Computed values

We ran DLPNO-CCSD(T)/CBS//B3LYP-D4 plus ωB97M-V/SMD solvation on the rupture of the Hf–N linkage of HfF3-NH2, a molecular model of the oxidised hafnium nitride surface, by the F⁻ anion in aqueous medium (explicit solvation by 3 further H2O, 1 mol dm⁻³ etchant, mechanism in which the metal first coordinates the new ligand) (remark: this method missed its lab check; the metal has fewer neighbors than in many solids, so may react far more easily than its film; the metal may hold too few waters; ωB97M-V's barriers on metals are below measured ones) and found that its Gibbs energy barrier at 25 °C (largest rise from the reactants or any minimum reached first) is 54.3 kJ/mol and its log10 of the Eyring rate per bond in s⁻¹ (25 °C, 1 mol/L of etchant) is 3.3.
When the point defect Zr_Mg in ordered Mg0.5Zn0.5O (Pmc2_1) (ordered alloy) is calculated with r²SCAN, the distance from the Zr atom to its nearest neighbour, O (charge +2) is 2.00 Å and the displacement of the Zr atom from the lattice site (charge +2) is 0.07 Å.